{"formula": "InAlP2", "sg": "P-4m2, No. 115", "case": "Ag_i defect", "xc": "DD-RSH-CAM", "shortest Ag–P bond length, q = +1 [Å]": 2.58, "shortest Ag–P bond length, q = -1 [Å]": 2.34}